hexagonal Ge2Sb2Te5 (space group P-3m1) by vdW-DF3-opt2 → volume 30 Å³ per atom
NiTaO4 (space group P2/c) by r2SCAN+U → volume 10 Å³ per atom